Simulation summary

Rh3Pb2Se2 (R-3m) | WC | electronic density of states near the Fermi level (within about 0.2 eV): 0.467 states/eV per atom
LaY (P-6m2), at 8 GPa | PBE | electronic density of states near the Fermi level (within about 0.2 eV): 1.476 states/eV per atom
tetragonal Bi2Pd | PBE+D3(BJ) | electronic density of states near the Fermi level (within about 0.2 eV): 0.417 states/eV per atom | average electron speed at the Fermi level: 8.800 10⁵ m/s | ΔE relative to C2/m: 14.05 meV per atom
strontium silver silicide (SrAgSi3) (I4mm, no. 107) | PBE | electronic density of states near the Fermi level (within about 0.2 eV): 0.234 states/eV per atom
Pd-Mn compound Pd3Mn (Pm-3m, no. 221), constrained to the Ni3Mn lattice | r2SCAN | electronic density of states near the Fermi level (within about 0.2 eV): 0.710 states/eV per atom | spin polarization near E_F: 1.28 % | highest spin magnetic moment among all atomic sites: 3.687 μB [experiment: unstrained Pd3Mn (long-period Cu3Au-type superlattice, I4/mmm): ordered moment = 4.1 μB (powder, for Mn, neutron diffraction)]
Ru2Ni2GeSi (P-6m2, no. 187) | PBEsol | electronic density of states near the Fermi level (within about 0.2 eV): 0.793 states/eV per atom
In (Fm-3m) | r2SCAN | electronic density of states near the Fermi level (within about 0.2 eV): 0.428 states/eV per atom | average electron speed at the Fermi level: 15.21 10⁵ m/s
gallium aluminum antimonide (GaAlSb2) (Cm, no. 8), strained +3.38% in shear between [100] and [010] | rSCAN | electronic density of states near the Fermi level (within about 0.2 eV): 0.368 states/eV per atom | average electron speed at the Fermi level: 9.587 10⁵ m/s
tungsten nitride (W2N) (P-31m, no. 162) | PW91 (remark: doubtful) | electronic density of states near the Fermi level (within about 0.2 eV): 0.518 states/eV per atom
Li-Pb compound Li2Pb (Fd-3m, no. 227), constrained to the Ga2Pb lattice | r2SCAN | electronic density of states near the Fermi level (within about 0.2 eV): 0.434 states/eV per atom
ZrN (P63/mmc), +1% uniaxial strain along [0001] | r2SCAN | electronic density of states near the Fermi level (within about 0.2 eV): 0.276 states/eV per atom | strain-induced change in total energy: 1.964 meV per atom | stress along the uniaxial loading direction (positive for tension): 5.048 GPa
TaSi3C2Ge2 (P3m1) | SCAN | electronic density of states near the Fermi level (within about 0.2 eV): 0.341 states/eV per atom